First-principles data

We ran HSE06 ΔSCF on r2SCAN geometries on an In atom (neighbours O at 2.00, 2.01, 2.03 and 2.09 Å; nearest metal Zn at 3.04 Å; 1.96 Å from the defect) at an O vacancy (charge +2; the missing O was bonded to 2 In and 1 Zn; nearest metals In at 2.0 Å, In at 2.1 Å, Zn at 2.8 Å, Zn at 3.5 Å and Ga at 3.6 Å) in amorphous InGaZnO<sub>4</sub> (remark: not checked against measurements; a learned potential made the glass; includes a lasting rearrangement of the glass; without the cell's charged background, about 0.2 eV higher per unit of positive charge) and found that its In 3d BE shift vs. mean In BE of the defect-free film is 0.54 eV.
We ran hybrid DFT (HSE06) on Pb<sub>Si</sub> in quartz (silica) (P3<sub>2</sub>21) (in its lowest form at each charge) (remark: the supercell may bias an open shell's anisotropy; not checked against measurements) and found that its biaxial strain coefficient of the formation energy ((001) plane, tensile strain positive) in charge state -1, Fermi energy at the valence-band maximum is -112 meV/%, its strain sensitivity of the defect formation energy under [100] uniaxial tensile stress, signed minimum over orientations (q = -1, Fermi level at VBM) is -81 meV/% and its upper limit over orientations of the formation energy vs. tensile strain slope, uniaxial stress along [100], charge -1, Fermi energy at the valence band edge is -6 meV/%.